{"formula": "initially clean Ru(0001) surface with S at a coverage of 1.3 × 10¹⁴ cm⁻²", "case": "recoil ejection of S from the surface, single trajectory, topmost S bonded to 3 Ru atoms of the slab and given 6.482 eV of kinetic energy along the outward normal, 0.76 nm² supercell, T = 0 K", "xc": "r2SCAN molecular dynamics", "atomic-sphere-projected spin magnetic moment of the sulfur at 8.76 fs into the trajectory [μB]": 0.00, "atomic-sphere-projected spin magnetic moment of the sulfur at 19.39 fs into the trajectory [μB]": 0.00, "atomic-sphere-projected spin magnetic moment of the sulfur at 33.94 fs into the trajectory [μB]": 0.69, "atomic-sphere-projected spin magnetic moment of the sulfur at 51.18 fs into the trajectory [μB]": 0.85, "atomic-sphere-projected spin magnetic moment of the sulfur at 80.8 fs into the trajectory [μB]": 1.02}
{"formula": "Co_2 cluster on the clean RuAl(110) surface", "case": "best structure from the search, no reaction with the substrate", "xc": "r2SCAN+rVV10", "remark": "this method missed its lab check; the program warned about an electronic state; the slab's magnetism may be an artefact", "island binding energy per atom with respect to well-separated adatoms (> 0 if bound) [eV]": -0.03, "energy cost of splitting off one atom as an isolated adatom [eV]": -0.05, "per-atom atomization energy of the supported cluster, to free atoms and the bare surface [eV]": 3.98}
{"formula": "wurtzite OZn", "case": "Pb_Zn, total magnetic moment 0 μB for q = +2 and 1 μB for q = +1", "xc": "DD-r2SCAN", "(2+/+) double donor level above the valence band [eV]": 1.46, "(2+/+) double donor level below the conduction band [eV]": 1.89}
{"formula": "a single Al adatom on Cu(110) under 1.5% of biaxial compression", "xc": "transition-state theory on PBEsol with r2SCAN+rVV10's prefactor", "remark": "not checked against measurements", "adatom hop rate per path along the easy diffusion direction at 25 °C [s⁻¹]": 2.3e+08, "adatom hop rate per path along the easy diffusion direction at 100 °C [s⁻¹]": 1.6e+09, "adatom hop rate per path along the easy diffusion direction at 250 °C [s⁻¹]": 1.5e+10, "adatom hop rate per path along the easy diffusion direction at 400 °C [s⁻¹]": 5.1e+10}
{"formula": "PtAl2 intermetallic", "sg": "Fm-3m", "case": "interstitial Ar diffusion, stable configuration: substitutional Ar on the Pt sublattice plus the ejected Pt atom", "xc": "r2SCAN+rVV10 on rescaled r2SCAN geometries", "remark": "not checked against measurements; the lowest interstitial has a host atom off its site, which may take a high barrier to reach; in the undisturbed crystal it would dissolve less, bind to vacancies much more strongly and perhaps move faster; the saddle has a very soft mode, so its vibrations are rough; reaching this path from the most stable site may cost more", "energy barrier to diffusion in 3D with zero-point vibrational energy from r2SCAN [eV]": 1.73}
{"formula": "elementary step AlI3* + NiCl2* → AlClI3* + NiCl* on Al-terminated NiAl(100)", "xc": "harmonic transition-state theory on RPBE//rev-vdW-DF2", "remark": "close to its periodic image, so may depend on the cell's size; further bonds break past the saddle", "log10 of the forward rate constant in s⁻¹ at 200 °C, per site at unit coverages": 4.5, "log10 of the forward rate constant in s⁻¹ at 300 °C, per site at unit coverages": 5.8, "log10 of the forward rate constant in s⁻¹ at 400 °C, per site at unit coverages": 6.8}
{"formula": "cubic Y2O3", "sg": "Ia-3", "case": "Ag migration by the interstitial mechanism, path: the lowest for long-range travel, charge +1", "xc": "HSE06", "remark": "a rival form or path lies close; not checked against measurements", "ΔV_m (> 0 if the migration barrier rises under compression) [Å^3]": 1.8, "dE_m/dε for in-plane biaxial strain, (001) plane (ε > 0 in tension, min. over orientations) [meV/%]": -54, "dE_m/dε for in-plane biaxial strain, (001) plane (ε > 0 in tension, max. over orientations) [meV/%]": 17, "smallest signed change in migration barrier per unit tensile strain over all orientations, uniaxial stress along [110] [meV/%]": -74, "highest change in migration barrier per unit tensile strain over all orientations, uniaxial stress along [110] [meV/%]": 53}
{"formula": "clean monoclinic ZrO2(-111)", "case": "ordered monolayer of the phosphonic acid C12H24F3O3P (R-PO(OH)2 → RPO3H* + H*, R = 12,12,12-trifluorododecyl, H* on a surface anion)", "xc": "r2SCAN+rVV10 on rev-vdW-DF2 geometries", "remark": "not checked against measurements; a small difference, which magnifies errors; at one density or more, a proton has passed between the heads, so the equation gives their average form; at one density or more, protons moved, so the layer isn't quite the equation's product", "reaction energy per additional molecule as coverage goes from 2.25 to 4.51 nm⁻² (negative if favourable) [eV]": -2.7}
{"formula": "diamond cubic Si", "sg": "Fd-3m", "case": "Pt on Si's site next to S on Si's site, charge 0, spin 1, about C3v symmetry, nucleus: Si with 4 Si at 2.36 Å, 3.8 Å from the atom with the most spin, mean of 6 alike", "xc": "PBEsol on HSE06 geometries", "remark": "the ground state is unsure; a mean over unlike nuclei or directions; not a gapped ground state in this method; sensitive to the k-mesh", "spin density integrated over the atom's Voronoi cell [electrons]": 0.031}
{"formula": "reaction Zr(cyclo[C(CH2)CHCHCHCH])(CH3O)(MeCp)(CH3)* → Zr(CH3O)(MeCp)(CH3)* + cyclo[C(CH2)CHCHCHCH]* on Si-terminated ZrSi2(021) (axes c < a < b)", "xc": "harmonic transition-state theory on RPBE//rev-vdW-DF2", "lg(k_fwd/s⁻¹) at 200 °C": -4.4, "lg(k_fwd/s⁻¹) at 300 °C": -1.3, "lg(k_fwd/s⁻¹) at 400 °C": 0.8, "log10(k_rev/s⁻¹) at 300 °C, per site at unit coverages": -0.1}
{"formula": "monoclinic Ga2O3", "case": "N_O–Zn_Ga center, charge +2, spin 1, on the Ga site with 4 O at a mean 1.84 Å and the O site with 3 Ga at a mean 1.91 Å, about C1 symmetry, nucleus: Ga with 5 O at 1.89 to 2.05 Å, 3.05 Å from the atom with the most spin", "xc": "DD-PBE0 on HSE06 geometries", "remark": "the ground state is unsure; the isotropic part lacks core polarization", "⁶⁹Ga isotropic hyperfine coupling [MHz]": 7.37, "⁶⁹Ga anisotropic hyperfine parameter b (A∥ = a + 2b) [MHz]": 1.80}
{"formula": "(-111) facet of monoclinic HfO2 hydroxylated to 2.3 terminal and 2.3 bridging OH sites per nm²", "case": "band of the Si-O stretch of O bonded to Hf and Si (one mode per cell) at the reacting site after the step O-H* + SiH3(NSi2H6) → O-SiH3* + disilazane, 1.3 nm² supercell", "xc": "PBEsol", "remark": "such values missed their lab check in r2SCAN+rVV10; the product may have lower forms", "harmonic vibrational frequency [cm-1]": 847}
{"formula": "Pca2₁ HfO2 with 6.25% Sn on the cation sites", "case": "(111) film, biaxial strain ε = 0%, one quasi-random cation arrangement in a Hf30Sn2O64 cell", "xc": "r2SCAN+rVV10", "average first-shell bond length of Sn [Å]": 2.116}
{"formula": "subsurface interstitial O under the Si-terminated tetragonal MoSi2(112) surface", "case": "the most weakly bound atom of an adsorbed layer of 9.7 O atoms/nm² (8 per cell), with the others left on the surface, most stable site 2.15 to 4.3 Å deep", "xc": "rev-vdW-DF2", "remark": "the layer reconstructs the surface, and other reconstructions may be lower", "largest atomic displacement in the host lattice caused by all the cell's oxygen atoms together [Å]": 1.45, "substrate deformation energy per supercell caused by all its O atoms [eV]": 6.80}
{"formula": "Ti-doped zinc-blende ZnO (4.17% of cation sites) with 4.17% compensating cation vacancies", "case": "zero external stress, random alloy modelled by one Zn44Ti2O48 SQS", "xc": "PBEsol", "remark": "the same calculation in HSE06 missed its lab check", "calculated bandgap energy (counting any defect levels) [eV]": 0.6}
{"formula": "hydroxylated bixbyite In2O3(111) with 3.4×10¹⁴ cm⁻² bridging OH groups", "case": "reaction O-H* + GaCl3 → O-GaCl2* + HCl (first ligand exchange), surface cell area 1.78 nm²", "xc": "HSE06-D3(BJ)//r2SCAN+rVV10", "remark": "not checked against measurements", "energy of adsorption before reaction, with negative values for bound states [eV]": -2.82}